Calculated properties

ZrNbN2 (space group P-6m2), (11-20) surface, 4.6 Å film by DFT-PBE -> DOS within ~0.2 eV of EF 0.776 states/eV per atom
tin antimonide (SnSb) (space group I-4m2), (100) slab, 8.9 Å film by DFT-PBEsol -> DOS within ~0.2 eV of EF 0.505 states/eV per atom
(010) Fe2Co2PtNi surface (space group Amm2), 5.5 Å film by DFT-PBEsol -> DOS within ~0.2 eV of EF 1.159 states/eV per atom, spin polarisation near the Fermi level -65.50 %, maximum site-projected spin moment 2.977 μ_B
(100) PtNiAl2 surface (space group P2_1), 9.5 Å film by DFT-PBEsol -> DOS within ~0.2 eV of EF 0.384 states/eV per atom
NiCu5 (space group P4/mmm), (110) surface, 3.6 Å film by DFT-PBE -> DOS within ~0.2 eV of EF 0.782 states/eV per atom
(100) HfW surface (space group Cmmm), 6.7 Å film by DFT (LDA) -> DOS within ~0.2 eV of EF 1.465 states/eV per atom
ZrTiNbN3 (space group Imm2), (010) surface, 8.8 Å film by DFT-PBEsol -> DOS within ~0.2 eV of EF 0.486 states/eV per atom
(11-20) PtSTe surface (space group P3m1), 7.7 Å film by DFT-PBE -> DOS within ~0.2 eV of EF 0.660 states/eV per atom